Computed values

r2SCAN predicts that lanthanum cerium oxide (La2CeO5) [No. 166] (spin polarisation off) has a V/N of 15 Å³/atom. rev-vdW-DF2 gives CaSbI2 [No. 164] a V/N of 39 Å³/atom. r2SCAN predicts that PbTl2GeI6 [No. 146] has a V/N of 44 Å³/atom. HSE06+D3 gives Si2PS3 [No. 10] a V/N of 21 Å³/atom. r2SCAN predicts that Nb2MoO3 [P4/mmm] has a V/N of 12 Å³/atom. PBEsol predicts that intermetallic AgCdAl8 [No. 156] has a V/N of 17 Å³/atom. r2SCAN gives CuNb2C MAX phase a V/N of 14 Å³/atom. r2SCAN predicts that Y(NH2)3 (yttrium amide) [No. 161] has a V/N of 10 Å³/atom. r2SCAN+rVV10 predicts that gallium tin iodide (Ga2SnI4) [No. 12] has a V/N of 38 Å³/atom. r2SCAN predicts that Bi2FeCrO6 (bismuth iron chromium oxide) [No. 146] has a V/N of 12 Å³/atom. HSE06 predicts that LiSbS2 [No. 141] has a V/N of 20 Å³/atom. r2SCAN gives CdCaGe2O6 [No. 146] a V/N of 11 Å³/atom. r2SCAN+rVV10 predicts that HfCsIO6 [No. 74] has a V/N of 16 Å³/atom. r2SCAN gives intermetallic HgIn3 [No. 166] a V/N of 27 Å³/atom. r2SCAN+rVV10 predicts that Cs4Te2Cl3 [I4/mmm] has a V/N of 38 Å³/atom. r2SCAN predicts that Li2CaC [Pmmn] has a V/N of 14 Å³/atom.